Calculated properties

[r2SCAN] extra H atom at an interstitial site near the amorphous HfO2/amorphous SiO2 interface, host a-SiO2, depth from interface 1: 0.8 Å, bonded neighbors: 1 O at q = +1, 1 Hf at q = -1 (remark: one site in one model; a metastable level in HSE06; includes a wider rearrangement of the stack; the H stays a proton, with its electrons on the stack's own atoms; not converged with the cell's size; the same calculation in HSE06 missed its lab check): trap energy ET − EV for the 0/-1 transition, with respect to the a-HfO2 valence band = 1.58 eV